According to r2SCAN+rVV10, SnLa2Te [#166] has a bulk elastic modulus of 51 GPa. At the r2SCAN+rVV10 level, In2LiPSe2 [#119] shows a bulk elastic modulus of 45 GPa. According to r²SCAN, MgCu5 [R32] has a bulk elastic modulus of 126 GPa. At the r²SCAN level, orthorhombic Ru2Ge3 shows a bulk elastic modulus of 185 GPa. According to r²SCAN, Pd12FeTi3 [#187] has a bulk elastic modulus of 194 GPa. According to r²SCAN, Mg3HfCu8 [R3m] has a bulk elastic modulus of 117 GPa. At the r2SCAN+rVV10 level, Os2Zr3Mg [#123] shows a bulk elastic modulus of 140 GPa. According to r²SCAN, Bi5Au3Sb [#157] has a bulk elastic modulus of 46 GPa. According to r²SCAN, RhBaKH6 [#216] has a bulk elastic modulus of 32 GPa. At the PBEsol level, TiBi2O5 [#36] shows a bulk elastic modulus of 48 GPa. According to r2SCAN+rVV10, SnZnCu2Te2S2 [#5] has a bulk elastic modulus of 66 GPa. According to r²SCAN, MgTeO4 [#13] has a bulk elastic modulus of 141 GPa.